First-principles data

Within r²SCAN, Cu5Zn3 [No. 65] is found to have a resistivity × MFP, worst axis of 7.56 ×10⁻¹⁶ Ω m².

TmCoSn [No. 62] was studied in r²SCAN, where its resistivity × MFP, worst axis equals 41.9 ×10⁻¹⁶ Ω m².